ZnAl2SiAs4 in I-42m; rVV10; direction-averaged hole mass m_h (harmonic mean): 0.176 m₀; G_Hill: 40.07 GPa; Hill Young's modulus E_H: 99.73 GPa; elastic stiffness coefficient c11: 101.9 GPa; elastic stiffness coefficient c12: 45.70 GPa; elastic stiffness coefficient c13: 47.22 GPa
KCd2Zn2As3 in R-3m; r2SCAN (remark: doubtful: the gap is so narrow that the bands may be inverted); direction-averaged hole mass m_h (harmonic mean): 0.082 m₀